At the r2SCAN+rVV10 level, monoclinic BaAuGeTe$_{3}$ (P2$_{1}$/m) shows an average QTAIM charge of Ba of 1.37 e, an average QTAIM charge of Au of -0.30 e, an average QTAIM charge of Ge of 0.53 e and an average QTAIM charge of Te of -0.53 e.